First-principles data

We ran r2SCAN+rVV10 on Co3In3P4 in Fm-3m and found that its volume is 16.1 Å³/atom.

We ran r2SCAN+rVV10 on CoSiTe4 in P4/mmm and found that its volume is 25.5 Å³/atom.

We ran r2SCAN+rVV10 on Cu2Ga2TaSe5 in P1 and found that its volume is 21.2 Å³/atom.

We ran r²SCAN on Ti3BC in Cmcm and found that its volume is 12.0 Å³/atom.

When ZrNb3Cr2Mn6 intermetallic in Cm is calculated with r²SCAN, the volume is 15.1 Å³/atom.

When GeSe2S in P-1 is calculated with r²SCAN, the volume is 28.9 Å³/atom.

We ran r²SCAN on W3BC2 in P-6m2 and found that its volume is 10.7 Å³/atom.

When PdTeO4 in P2/m is calculated with r2SCAN+rVV10, the volume is 13.0 Å³/atom.

When TaIrB in Pnma is calculated with r²SCAN, the volume is 12.5 Å³/atom.

We ran r2SCAN+U on CoMnAlO4 in Imma and found that its volume is 10.1 Å³/atom.

We ran r2SCAN+U on MnOs2O6 in P-31m and found that its volume is 11.3 Å³/atom.

We ran r²SCAN on Li7SbSe2 in I4/mmm and found that its volume is 17.9 Å³/atom.